DFT results

| Crystal | Space group | System | Method | Remark | Electron affinity χ [eV] | measured |
|---|---|---|---|---|---|---|
| hexagonal PbS(11-20) surface | P6_3mc, #186 | 6.2 Å slab | DFT (r2SCAN) | - | 3.77 | PbS (Fm-3m): electron affinity = 4.6 eV (300 K) |
| rhombohedral KBrF6(11-20) surface | R-3, #148 | 3.8 Å slab | DFT (LDA) | - | 5.13 | - |
| wurtzite ZnS | P63mc | (11-20) surface, 5.7 Å film | PBE+D3(BJ) | - | 3.37 | ZnS (zincblende, F-43m): electron affinity = 3.9 eV |
| R-Nb2O5 | C2/m | (100) surface, 19.4 Å film | revPBE | - | 4.27 | Nb2O5 (phase not stated): electron affinity = 4.33 eV |
| rhombohedral ScSbSeTe2 | R3m, #160 | 2D sheet, layer number N = 1 | r²SCAN+D3(BJ) | doubtful | 4.03 | - |
| ZnTiAs2S8 | C2 | sheet, 2 layers | rev-vdW-DF2 | - | 5.77 | - |
| 1T-HfSe2 | P-3m1 | sheet, 2 layers | DFT (r2SCAN) | - | 5.03 | - |
| triclinic NbSe2Br2 | P-1, #2 | 2D sheet, layer number N = 1 | DFT (LDA) | - | 4.44 | - |